Computed values

Task: estimate the ωB97X-D3(BJ) result for the bimolecular gas-phase addition step Si2H6 + MoO2Cl2 → Mo(SiH3O)2Cl2.
Answer: entropy of reaction at 298 K and 1 bar -131.6 J/(mol K) and zero-point energy correction to the reaction enthalpy 9.0 kJ mol⁻¹

Q: What does ωB97X-D3(BJ) give for the gas-phase silylation Pt(MeCp)(CH3)3 + SiH2Cl2 → Pt(SiHCl2)(MeCp)(CH3)2 + CH4?
A: The entropy of reaction at 298 K and 1 bar is -43.3 J/(mol K) and the zero-point energy correction to the reaction enthalpy is 3.5 kJ mol⁻¹.

Task: estimate the ωB97X-D3(BJ) result for the gas-phase addition CrO2Cl2 + NH3 → CrO(NH2)(OH)Cl2 (remark: a species has a lower, rearranged form).
Answer: entropy of reaction at 298 K and 1 bar -141.6 J/(mol K) and zero-point energy correction to the reaction enthalpy 6.5 kJ mol⁻¹

Q: What does ωB97X-D3(BJ) give for the gas-phase ligand exchange ZrCl4 + Al(C2H5)3 → Zr(C2H5)Cl3 + Al(C2H5)2Cl?
A: The entropy of reaction at 298 K and 1 bar is 27.9 J/(mol K) and the zero-point energy correction to the reaction enthalpy is -0.7 kJ mol⁻¹.